Simulation summary

Calculations on Y4HfN5 (space group C2/m, #12) (partner: Cu(001), face: (1 0 1)) with r²SCAN+rVV10 yield a DFT (r2SCAN+rVV10) work of adhesion to the copper (001) surface of 2.01 J/m2. With r²SCAN+rVV10, we obtain for Y3HfN4 (space group Cmmm) a DFT (r2SCAN+rVV10) work of adhesion to the copper (001) surface of 2.21 J/m2.